Simulation summary

1. sodium zirconium bismuth telluride (NaZr2BiTe2) (No. 166): r2SCAN meta-GGA lowest optical phonon at the zone centre (negative if imaginary) 71.19 cm⁻¹
2. Mg1 Pb4 Se2 Te3 (No. 160): DFT (PBEsol) lowest optical phonon at the zone centre (negative if imaginary) 32.91 cm⁻¹
3. Ba2NiHg (R3m): r2SCAN meta-GGA lowest optical phonon at the zone centre (negative if imaginary) 42.64 cm⁻¹
4. ScNiCuAl intermetallic (No. 216): MACE-MPA-0 (machine-learned potential) lowest optical phonon at the zone centre (negative if imaginary) 109.6 cm⁻¹
5. Ba2MoZnN (P4/mmm): HISS (remark: doubtful) lowest optical phonon at the zone centre (negative if imaginary) 30.20 cm⁻¹
6. Mg3Y2La intermetallic (No. 123), at the lattice parameters of Mg3Y2Sc: DFT (PBEsol) lowest optical phonon at the zone centre (negative if imaginary) 85.13 cm⁻¹
7. Ge1 Pb1 Si6 (No. 38): PET-OMat-S (machine-learned potential) lowest optical phonon at the zone centre (negative if imaginary) 36.88 cm⁻¹
8. manganese aluminium boride MAB phase, under uniaxial strain of -1% in the [100] direction: r2SCAN meta-GGA lowest optical phonon at the zone centre (negative if imaginary) 213.6 cm⁻¹